Simulation summary

Compound & Symmetry & Case & Method & Remark & Result \\
\hline
α-quartz SiO2 & - & complex of arsenic on the silicon site and hafnium on the silicon site & r2SCAN meta-GGA & - & binding energy (positive if they attract) (As_Si(+1) + Hf_Si(0) → As_Si–Hf_Si(+1)) 0.21 eV \\
Sr3YRhO6 & R-3c & neutral Y vacancy, Y-rich & r2SCAN meta-GGA & - & formation energy 9.48 eV \\
Y3Zn4Ga4 & Immm & (121) surface, ending in Zn over Ga & r2SCAN meta-GGA & - & tensile surface stress averaged over directions 1.1 N/m \\
Li3DySb2 & P-3m1 & Mg on Dy's site & r2SCAN with HSE06 band edges & 4f levels left out & transition level above valence band (0/-1) 0.01 eV; transition level below conduction band (0/-1) 0.12 eV \\
orthorhombic SrNi5As3 & Cmcm, #63 & neutral strontium-site vacancy, strontium chemical potential at its upper limit & r2SCAN meta-GGA & - & unrelaxed formation energy 3.33 eV; change of net moment 0.0 μB \\
tetragonal Ag3InAl2Se6 & I-4, #82 & selenium-site vacancy, 8g site at (0.23, 0.26, 0.12) & r2SCAN+rVV10 with HSE06 band edges & - & transition level above valence band (+2/0) 0.35 eV; transition level below conduction band (+2/0) 1.45 eV; transition level above valence band (0/-1) 1.66 eV; transition level below conduction band (0/-1) 0.15 eV \\
orthorhombic LiMg2InSe4 & Pmn21, #31 & magnesium on the indium site & r2SCAN+rVV10 with HSE06 band edges & further charges may be stable & emission width at 300 K (electron capture at charge 0) 0.47 eV \\
rhombohedral ZrS2 & R-3m, #166 & fluorine on the sulfur site, 6c site (0, 0, 0.21), most favorable growth conditions for this defect & r2SCAN+rVV10 with HSE06 band edges & - & formation energy with Fermi level at valence band top (charge +1) -0.61 eV; formation energy with Fermi level at valence band top (charge 0) 1.01 eV \\
cubic Ag3AuSeS & I213, #199 & erbium on the silver site, 12b (0.86 0 0.25), allowed μi giving the lowest defect E_form & r2SCAN with HSE06 band edges & further charges may be stable & formation energy with Fermi level in mid gap 1.51 eV \\
Cu3AsS0.417Se3.583 & I-42m, #121 & randomly mixed alloy & r2SCAN meta-GGA & - & mixing energy 2.5 meV/atom; interaction parameter 0.053 eV per shared site; density 5.54 g/cm³; volume above Vegard's law 0.1 % \\
monoclinic Bi3InSn2Se8 & C2/m, #12 & fluorine on the selenium site, atomic position 4i: 0.12, 0, 0.46 & HSE06 hybrid DFT & - & transition level above valence band (+1/0) 0.65 eV; transition level below conduction band (+1/0) 0.00 eV \\
Se2S & C2 & (100) surface, ending in Se over S, from the bulk band edges & HSE06 hybrid DFT & - & ionization energy 5.57 eV \\